Calculated properties

Crystal & Theory & Remark & Result \\
\hline
isolated Pb adatom on clean β-Mo$_2$N(001) & rev-vdW-DF2 & - & shortest interatomic distance to N at the top of the lowest hopping barrier 2.54 Å; elevation above the unadsorbed surface's outermost atom at the activated state of the easiest hop 2.12 Å; q$_{Bader}$ at the saddle point of the easiest hop 0.16 e; magnitude of the Hirshfeld atomic spin population N↑ − N↓ of the adatom at the easiest hop's saddle point 0.00 μB \\
one Hf atom adsorbed on a monolayer of h-BN & r2SCAN+rVV10 & - & d$_{min}$(adatom–N) at the lowest-energy adsorption site 2.54 Å; vertical adatom height in the most favourable adsorption site, referenced to the clean surface's outermost atom 2.13 Å; QTAIM (Bader) charge at the minimum-energy site 0.42 e; magnitude of the adatom's Hirshfeld magnetic moment (spin only) at the lowest-energy site 1.26 μB \\
Os monomer on bare TiN(100) & r2SCAN+rVV10 & - & shortest interatomic distance to N at the top of the lowest hopping barrier 2.36 Å; elevation above the unadsorbed surface's outermost atom at the activated state of the easiest hop 1.74 Å; q$_{Bader}$ at the saddle point of the easiest hop -0.45 e; magnitude of the Hirshfeld atomic spin population N↑ − N↓ of the adatom at the easiest hop's saddle point 1.82 μB \\
Ta monomer on bare GaN(10$\bar{1}$0) & r2SCAN+rVV10 & the adatom is metastable, as it's lower once it enters or rearranges the surface & d$_{min}$(adatom–N) at the lowest-energy adsorption site 1.92 Å; vertical adatom height in the most favourable adsorption site, referenced to the clean surface's outermost atom 1.23 Å; QTAIM (Bader) charge at the minimum-energy site 1.57 e; magnitude of the adatom's Hirshfeld magnetic moment (spin only) at the lowest-energy site 0.87 μB \\
single Zr adatom on θ-TaN(0001), with a full layer of NH in the places of the next N & rev-vdW-DF2 & an idealized termination & shortest interatomic distance to N at the top of the lowest hopping barrier 1.93 Å; elevation above the unadsorbed surface's outermost atom at the activated state of the easiest hop 0.40 Å; q$_{Bader}$ at the saddle point of the easiest hop 2.00 e; magnitude of the Hirshfeld atomic spin population N↑ − N↓ of the adatom at the easiest hop's saddle point 0.00 μB \\
Sn monomer on bare AlN(10$\bar{1}$0) & r2SCAN+rVV10 & - & shortest interatomic distance to N at the top of the lowest hopping barrier 2.15 Å; elevation above the unadsorbed surface's outermost atom at the activated state of the easiest hop 1.90 Å; q$_{Bader}$ at the saddle point of the easiest hop 0.23 e; magnitude of the Hirshfeld atomic spin population N↑ − N↓ of the adatom at the easiest hop's saddle point 0.00 μB \\